Formula	Space group	Method	Average Bader volume of Rb [Å3]	Average Bader volume of K [Å3]	Average Bader volume of Mn [Å3]	Average Bader volume of I [Å3]
RbKMnI4	P21/m	r2SCAN+U+rVV10	30.7	23.3	16.1	56.6